Zn₈(SO)(O₂)₇ [R3] was studied in r2SCANh, where its density equals 5.48 g/cm³ and its energy above competing phases equals 524 meV/atom. Within r2SCAN meta-GGA, YB₅O₉ [P2₁/c] is found to have a density of 3.44 g/cm³, an energy above competing phases of -4 meV/atom and a cohesive energy of 6.87 eV/atom. Within r2SCAN meta-GGA, tin ruthenium oxide (Sn₁₁RuO₂₄) [Pmmm] is found to have a density of 6.90 g/cm³, an energy above competing phases of 12 meV/atom and a cohesive energy of 4.87 eV/atom. Experimentally, KLaO2 (R-3m) has a density of 4.72 g/cm³ (α-NaFeO2 type, X-ray density). Within r2SCAN meta-GGA, potassium lanthanum oxide (KLaO₂) [R3̄m] is found to have a density of 4.69 g/cm³, an energy above competing phases of -112 meV/atom and a cohesive energy of 5.48 eV/atom.